Calculations on AlIn<sub>2</sub>N<sub>4</sub>Y (P3m1, #156) ((0001) plane strained biaxially by +0.75%) with GGA-PBE yield a strain perpendicular to the (0001) plane of -0.640 %.
Calculations on rhombohedral antimony (R-3m, #166) ((0001) plane strained biaxially by +2%) with GGA-PBEsol yield a strain perpendicular to the (0001) plane of -2.013 %.
With rev-vdW-DF2, we obtain for GeSb<sub>2</sub>Te<sub>4</sub> (GST124) (R3m, #160) ((0001) plane strained biaxially by +1.5%) a strain perpendicular to the (0001) plane of -1.569 %.
With GGA-PBEsol, we obtain for CoO<sub>2</sub>Zn (P3m1, #156) ((0001) plane strained biaxially by +2.4%) a strain perpendicular to the (0001) plane of -3.159 %.
With rev-vdW-DF2, we obtain for GePtSb<sub>2</sub>Te<sub>5</sub> (P3m1, #156) ((0001) plane strained biaxially by -1.5%) a strain perpendicular to the (0001) plane of 2.109 %.
With GGA-PBE, we obtain for ordered Cd<sub>0.5</sub>Zn<sub>0.5</sub>S<sub>0.5</sub>Se<sub>0.5</sub> (P3m1, #156) ((0001) plane strained biaxially by -0.5%) a strain perpendicular to the (0001) plane of 0.351 %.
With GGA-PBEsol, we obtain for As<sub>2</sub>ScV (R-3m, #166) ((0001) plane strained biaxially by -1.6%) a strain perpendicular to the (0001) plane of 1.606 %.
Calculations on GaAlSb2 (R3m) (+0.5% biaxial strain in the (0001) plane) with GGA-PBE yield a strain perpendicular to the (0001) plane of -0.233 %.